First-principles data

HSE run on Hf4AlC2Se [P-6m2] (remark: doubtful: it includes the strain energy of another functional's geometry) finished: enthalpy of formation = -1.04 eV/atom
PET-MAD-S 1.6 (machine-learned potential) run on CaMg2CdTe4 [I4/mmm] finished: enthalpy of formation = -1.05 eV/atom
BEEF-vdW run on BaRhAg2In4 [R-3m] (remark: doubtful: it includes the strain energy of another functional's geometry) finished: enthalpy of formation = -0.22 eV/atom
MS0 run on Ti2NbZn3 [P4/mmm] (remark: doubtful: it includes the strain energy of another functional's geometry) finished: enthalpy of formation = -0.20 eV/atom
GGA-PBEsol run on AuAl [P63/mcm] finished: enthalpy of formation = -0.32 eV/atom; vs lab value: AuAl (phase not stated): formation enthalpy = -77.4 kJ/mol (assumed ordered)
GGA-PBEsol run on ordered RbI0.25Cl1.75 [Amm2] finished: enthalpy of formation = -1.34 eV/atom
SevenNet-0 (machine-learned potential) run on Ti4MnCo5 [P4/mmm] finished: enthalpy of formation = -0.39 eV/atom
r²SCAN run on Cs2K4IBr5 [Cmmm] finished: enthalpy of formation = -2.00 eV/atom
HSE run on Cs2La2SSe3 [P3m1] finished: enthalpy of formation = -2.03 eV/atom
DFT-LDA run on Y8C3NSe4 [R-3m] (remark: doubtful: it includes the strain energy of another functional's geometry) finished: enthalpy of formation = -1.45 eV/atom
HSE run on Sc5SiSe3S [Cm] finished: enthalpy of formation = -1.68 eV/atom
HSE run on Hf2GaC [P63/mmc] (remark: doubtful: it includes the strain energy of another functional's geometry) finished: enthalpy of formation = -0.86 eV/atom